Simulation summary

At the r²SCAN, with independent particles level, Pd3ScSn (Cmcm) shows a film's extinction coefficient k at 365 nm of 2.27 and a film's refractive index n at 365 nm of 2.92.
At the r²SCAN, with independent particles level, ScIrGe (Pnma) shows a film's extinction coefficient k at 365 nm of 2.38 and a film's refractive index n at 365 nm of 3.13.
According to r²SCAN, with independent particles, HgNiTm4 (F-43m) has a film's extinction coefficient k at 365 nm of 2.60 and a film's refractive index n at 365 nm of 1.60.
At the r²SCAN, with independent particles level, GeScZn2 (P4/mmm) shows a film's extinction coefficient k at 365 nm of 2.82 and a film's refractive index n at 365 nm of 1.89.
At the r²SCAN, with independent particles level, CO3Ti3 (P21/m) shows a film's extinction coefficient k at 365 nm of 0.86 and a film's refractive index n at 365 nm of 2.33.
At the r²SCAN, with independent particles level, TiS (P-6m2) shows a film's extinction coefficient k at 365 nm of 1.95 and a film's refractive index n at 365 nm of 2.30.
According to r²SCAN with the gap of HSE06, with independent particles, Al3InN4 (Cm) has a film's extinction coefficient k at 365 nm of 0.00 and a film's refractive index n at 365 nm of 2.31.
At the r²SCAN, with independent particles level, MgHfAl4 (F-43m) shows a film's extinction coefficient k at 365 nm of 4.16 and a film's refractive index n at 365 nm of 2.75.
According to r²SCAN, with independent particles, BaTl2 (P63/mmc) has a film's extinction coefficient k at 365 nm of 2.91 and a film's refractive index n at 365 nm of 1.70.
According to r²SCAN, with independent particles, PTc3 (I-42m) has a film's extinction coefficient k at 365 nm of 3.43 and a film's refractive index n at 365 nm of 2.93.
According to r²SCAN+rVV10 with the gap of HSE06, with independent particles, AlIn3Sb4 (P-43m) has a film's extinction coefficient k at 365 nm of 1.70 and a film's refractive index n at 365 nm of 4.01.
According to r²SCAN, with independent particles, BaLi9Zn3 (C2/m) has a film's extinction coefficient k at 365 nm of 2.04 and a film's refractive index n at 365 nm of 0.96.